First-principles data

Fe2PtPd(110) [P4/mmm, #123], 5.7 Å thin film; HSE (remark: doubtful: the run may have ended in a false, metastable or unconverged electronic or spin state); WF: 4.60 eV
ordered Hf0.5Ti0.5Se1.5Te0.5 [P21/m, #11], vanadium at the Ti position, site fraction 1/4; r2SCAN+rVV10 (remark: doubtful: it includes the strain energy of another functional's geometry); ΔE_sub: 1.55 eV
Ag3Al5 [P4mm, #99], V_Ag^{0} defect (site 3 of 3), 32-atom simulation cell; mTASK; electronic DOS in a window of about ±0.4 eV centered on the Fermi energy: 0.266 states/eV per atom
La4YIn5 [P4/mmm], (110) surface, 10.8 Å film; r²SCAN; γ_surf: 0.83 J m-2
In3Ga3PAs5 [Pm, #6], In_Ga^{0} defect (site 2 of 3), 24-atom simulation cell; M06-HF; theoretical width of the largest electronic gap close to E_F: 5.378 eV; theoretical occupied-unoccupied gap: 5.378 eV
CrAuSe4 [P2/m], Ta substituting for Cr, 1 in 4; WC (remark: doubtful: the moment doesn't fit the electron count, so bands are partly filled on this k-mesh); total spin magnetic moment of the cell: 2.646 μB; maximum local spin moment: 3.064 μB
CdGaSbSe [R3m, #160], S_Sb defect, site fraction 1/13; HSE (remark: doubtful); ΔE_sub: 0.21 eV
CaZrIr4Si4 [P4/mmm, #123], Ru_Ir defect, site fraction 1/12; BEEF-vdW (remark: doubtful: it includes the strain energy of another functional's geometry); ΔE_sub: 0.33 eV